Calculations on TiSi3 (Cmcm) with r²SCAN yield a density of 3.56 g cm⁻³, a formation energy with respect to competing phases of 67 meV/atom, an atomisation energy per atom of 5.02 eV/atom and a DOS at the Fermi level of 0.23 per eV per atom.
Calculations on the MnTiH(103) surface (P4/mmm, no. 123) with r²SCAN yield an electron work function of 3.73 eV.
Calculations on InScSb2 (Pc, no. 7) with r2SCAN+rVV10 yield a mean atomic volume of 29.7 Å3/atom.
Calculations on Si3P2H6 (I213, no. 199) with r²SCAN yield a computed energy gap of 4.37 eV.
With r²SCAN, we obtain for SnFe9 (C2/m, no. 12) a net spin moment of 2.33 μB/atom.
Calculations on VSnYS5 (P4/nmm, no. 129) with r2SCAN+rVV10 yield a heat of formation of -1.05 eV/atom.
With r2SCAN+rVV10, we obtain for InAlHfO5 (P-1) a heat of formation of -2.99 eV/atom.
With r²SCAN, we obtain for Al4GeC2 (Cmcm, no. 63) a computed energy gap of 0.82 eV.
Calculations on Ru2P2Se (Cmmm, no. 65) with r2SCAN+rVV10 yield a density of 7.49 g cm⁻³, a formation energy with respect to competing phases of 338 meV/atom, an atomisation energy per atom of 4.98 eV/atom and a DOS at the Fermi level of 0.65 per eV per atom.
Calculations on Fe4CoAl4Ge (P4/m) with r²SCAN yield a net spin moment of 0.00 μB/atom.
With r2SCAN+rVV10, we obtain for NiZnLa2S6 (Pc, no. 7) a computed energy gap of 0.00 eV.
Calculations on Zr3Nd2N3 (P4/n, no. 85) with r²SCAN (remark: 4f moments left out) yield a net spin moment of 0.00 μB/atom.